Simulation summary

compound & symmetry & system & method & mean atomic volume [Å³/atom] \\
\hline
Al$_4$In$_4$NiMgF$_{30}$ & P$\bar{1}$, No. 2 & no spin & r2SCAN+rVV10 & 11.7 \\